First-principles data

With ωB97M(2) with measured sublimation enthalpies and rev-vdW-DF2's formation energy of the solid, we obtain for the reaction Ni(dmap)2(g) + 2/3 Si3H8(g) → NiSi2(s) + CH3N(CH3)CH2C(CH3)O(g) + CH3CHCH2(g) + CH3NCH2(g) + 8/3 H2(g) + H2O(g) (dmap: 1-dimethylamino-2-propoxide) (remark: the same calculation in ωB97M-V missed its lab check) a reaction enthalpy at 298 K of 0.47 eV. With ωB97M-V with measured sublimation enthalpies and rev-vdW-DF2's formation energy of the solid, we obtain for the reaction 3/2 Al(CH3CH(CH2)CH3)3(g) + CoCp2(g) → CoAl(s) + 1/2 AlCp(g) + 3/2 CpH(g) + 3/2 CH3CH(CH3)CH3(g) + 3 CH3C(CH2)CH3(g) (remark: this method missed its lab check) a reaction enthalpy at 298 K of -0.49 eV.